Simulation summary

[PET-MAD-S 1.6 (machine-learned potential)] Ba₂ZrNbO₆ (P4/mmm, #123), -4.5% [001] uniaxial strain, lateral dimensions fixed: total energy per atom referenced to zero strain = 34.06 meV/atom, uniaxial stress σ (positive in tension) = -18.49 GPa
[GFN1-xTB (tight binding)] InBi₃Te₃ (R3m, #160), under biaxial strain of +3% in the (0001) plane: total energy per atom referenced to zero strain = 7.229 meV/atom, average in-plane normal stress (+ tensile, − compressive) = 1.403 GPa
[PBEsol] Cu₂ZnSnS₄ (I4̄, #82), ε_biax = -2.4% in the (001) plane, all other strains zero: total energy per atom referenced to zero strain = 13.60 meV/atom, average in-plane normal stress (+ tensile, − compressive) = -4.654 GPa
[PBE] NiCuZn2 (Pmmm), +2.4% biaxial strain in the (010) plane, other dimensions held (remark: doubtful): total energy per atom referenced to zero strain = 11.14 meV/atom